{"compound": "amorphous HfO2 with 6.7 OH/nm²", "system": "reaction O-H* + Hf(NEtMe)4 → O-Hf(NEtMe)3* + HNEtMe (Hf(NEtMe)4 = tetrakis(ethylmethylamido)hafnium), 1.19 nm² cell, gas at 10 Pa", "method": "transition-state theory on ωB97M-V//r2SCAN+rVV10", "remark": "r2SCAN+rVV10 missed its lab check on sticking probabilities; an upper limit; crowded by its periodic images; includes a rearrangement of the surface; one patch of a glass that a learned potential made", "log10 of the net rate per site in s⁻¹ at 150 °C, for this reaction in the absence of competing ones": 4.1, "log10 of the net rate per site in s⁻¹ at 250 °C, for this reaction in the absence of competing ones": 4.1, "log10 of the net rate per site in s⁻¹ at 350 °C, for this reaction in the absence of competing ones": 4.0, "log10 of the net rate per site in s⁻¹ at 450 °C, for this reaction in the absence of competing ones": 4.0}